Calculated properties

r²SCAN+rVV10 on r²SCAN geometries run on zirconium oxide ZrO₂ (P4₂/nmc), (101) cleavage, tetragonal structure, cut between atomic planes 1.17 Å apart, with O outermost on both sides, reconstructed in a cell of 3.60 × 12.70 Å (remark: not checked against measurements) finished: relaxed W_sep (two-surface total, lowest-energy r2SCAN geometry found) = 2.93 J/m²
RPBE on rescaled r²SCAN geometries run on Ir (Fm-3m), cleavage through a sheet of Be on Ir sites in the (111) plane, 3.91 Be per nm² or 1 per 4 primitive cells of the plane, neutral cell, cut between atomic planes 2.22 Å apart (remark: not checked against measurements) finished: relaxed W_sep (total for the two surfaces) = 4.29 J/m²
rev-vdW-DF2 on rescaled r²SCAN+rVV10 geometries run on hafnium sulfide HfS₂ (P-3m1), (0001) cleavage, 1T polytype, cut between atomic planes 3.00 Å apart, with S outermost on both sides (remark: not checked against measurements) finished: Griffith work of fracture after relaxation in a 1×1 in-plane cell (both fracture surfaces together) = 0.321 J/m², sum of the unrelaxed surface energies of the two cleavage faces (γ_1 + γ_2) = 0.321 J/m², ideal cleavage strength (rigid separation, estimated at the r2SCAN+rVV10 peak-stress opening) = 1.60 GPa
r²SCAN+rVV10 on r²SCAN geometries run on aluminum phosphide AlP (F-43m), (100) cleavage, cut between atomic planes 1.37 Å apart, with Al outermost on one side and P on the other (remark: not checked against measurements; may depend on the slab's thickness) finished: Griffith work of fracture after relaxation in a 1×1 in-plane cell (both fracture surfaces together) = 5.49 J/m², sum of the unrelaxed surface energies of the two cleavage faces (γ_1 + γ_2) = 5.61 J/m²